First-principles data

Formula & Symmetry & Method & Crystal density [g/cm³] & Mean nearest-neighbour (NN) spacing [angstrom] & Unit-cell edge length a [angstrom] & Length of lattice vector b [angstrom] & c-axis lattice parameter [angstrom] & Average distance between Sc and its 15 nearest neighbours [angstrom] \\
\hline
HfSc$_2$Mn$_3$Ge$_3$ & Amm2, orthorhombic & r2SCAN meta-GGA & 6.988 & 2.648 & 3.833 & 11.77 & 6.859 & 3.126 \\